Computed values

We ran a learned potential, on a structure that the potential relaxed and DFT didn't on Al3 Mn3 Ni1 V3 in R3m, #160 and found that its volume after relaxation with a machine-learning interatomic potential instead of DFT is 12.78 Å³ per atom, its MLIP formation energy (MLIP-relaxed structure, no DFT relaxation) is -0.274 eV/atom and its MLP-predicted formation energy with respect to competing phases for a structure relaxed by the MLP only, without DFT is 77 meV per atom. We ran r2SCAN meta-GGA on pseudowollastonite-type BaGeO3 in C2/c and found that its ρ is 4.68 g/cm³, its decomposition energy (negative if stable) is -32 meV per atom and its cohesive energy E$_c$ is 5.39 eV/atom. Experiment gives BaGeO3 (hexagonal) a density of 4.73 g/cm³. We ran r²SCAN+U+rVV10 on Fe3 La1 O6 in Pna2$_1$, #33 and found that its atomic volume is 12.2 Å³ per atom. We ran r²SCAN+rVV10 on Cu2 Ge2 Mo1 Te5 in P-1, #2 and found that its atomic volume is 25.9 Å³ per atom. We ran r²SCAN+U+rVV10 on Au1 Cr1 F7 in C2/c, #15 and found that its atomic volume is 12.8 Å³ per atom. When Al8 Co1 Fe4 Ni1 Pd2 in I4/mmm, #139 is calculated with r2SCAN meta-GGA, the formation energy is -0.48 eV/atom. We ran DFT (PBEsol) on C1 Co2 Cr3 Si1(111) surface in Fd-3m, #227 and found that its surface formation energy is 2.84 J m-2. We ran r2SCAN meta-GGA on B6 Li1 Si1(021) surface in Cmce, #64 (remark: may be polar) and found that its surface formation energy is 2.52 J m-2. When Cr1 Mg1 P1 in R-3m, #166 is calculated with HSE06 hybrid DFT, the calculated min. direct gap is 0.52 eV. We ran r2SCAN meta-GGA on C1 Nb2 S4 Sr3 in P2/m, #10 and found that its formation energy is -1.76 eV/atom. We ran r²SCAN+rVV10 on Co1 Ni2 P2 in R-3m, #166 (remark: the magnetic order is undecided) and found that its largest local moment is 0.30 Bohr magnetons, its magnetic polarization J is 0.00 T, its absolute value of the spin polarization at E$_F$ is 0.00 % and its E(lowest non-FM order) − E(FM) is -1.6 meV per magnetic atom. We ran r²SCAN+rVV10 on P2 Rh1 W3 in P2$_1$/m, #11 and found that its calculated energy band gap is 0.00 eV. We ran r2SCAN meta-GGA on Fe2 Mg1 N3 Sc1 in Cm, #8 and found that its atomic volume is 11.2 Å³ per atom. When Ge1 Pd1 Sn1 in C2/m, #12 is calculated with r2SCAN meta-GGA, the ρ is 7.92 g/cm³, the decomposition energy (negative if stable) is 27 meV per atom, the cohesive energy E$_c$ is 4.06 eV/atom and the total DOS at the Fermi energy is 0.23 per eV per atom. When Ag3 Al1 P2 in Pm, #6 is calculated with r²SCAN+rVV10, the magnetic moment is 0.00 μ_B/atom. We ran r2SCAN meta-GGA on Fe4 Ni3 Pt1 Si16 in P-4m2, #115 and found that its rigidity modulus is 61 GPa and its modulus of elasticity is 165 GPa.